formula  space group  method  θD^el [K]
ordered Sn0.5Si2Ge1.5C  Imm2  PET-MAD-S 1.6 (machine-learned potential)  474.0
Ag2GeS2Te  Cmc21  PET-OMat-S (machine-learned potential)  188.1
MgAuO2  Cmmm  r2SCAN meta-GGA  379.2
ZnAuAg3  Cm  MACE-MPA-0 (machine-learned potential)  171.6
Ga13CN  R3m  PET-OMat-S (machine-learned potential)  306.6
YNiAl2  Cmmm  DFT (PBEsol)  410.0
V8Mo3  C2/m  DFT (PBEsol)  354.7
MgScZr  I4mm  DFT (PBEsol)  342.2
Sc4CN  C2/m  DFT (PBEsol)  534.5
ZrPd2Au  I4/mmm  DFT (PBEsol)  322.4
FrK2H3  P-3m1  DFT (PBEsol)  189.0
Sc4P3N  Pm-3m  PET-OMat-S (machine-learned potential)  564.3
Hf3InP  Cmcm  MACE-MPA-0 (machine-learned potential)  239.2
Sc2AsS  R-3m  DFT (PBEsol)  474.0
ordered AgGaSe0.5Te1.5  C2  r2SCAN meta-GGA  190.3
YZrN2  P4/mmm  DFT (PBEsol)  680.1
Zr3TaPt2Ge4  Cm  SevenNet-0 (machine-learned potential)  184.8
La3AlO  Cmcm  DFT (PBEsol)  245.8
InAlBSb3  Imm2  r2SCAN meta-GGA  275.2
Nb4CoNi5Al2  Amm2  MACE-MPA-0 (machine-learned potential)  426.7
Hf2ZrNi  P4/mmm  DFT (PBEsol)  276.5
Hf2Au8Zn  Immm  DFT (PBEsol)  190.4
Cs2SrZn2S4  C2/m  DFT (PBEsol)  226.4
Ti3VMoC5  Cm  GFN1-xTB (tight binding)  727.6
Mg7ZnSeTe7  Pmm2  HSE06 hybrid DFT  205.3
Nb2CN  Imm2  SevenNet-0 (machine-learned potential)  616.9
In4BNP4  Cm  PET-MAD-S 1.6 (machine-learned potential)  301.1
Ag2In2SSe3  C2  PET-OMat-S (machine-learned potential)  184.1
Yb4H4Br3Cl  I4mm  r2SCAN meta-GGA  198.1
La3Pt2Si4  C2/m  DFT (PBEsol)  300.7
Ba2CaLaTe4  P2/m  HSE06 hybrid DFT  200.5
MgZn4S4Te  R3m  DFT (PBEsol)  305.1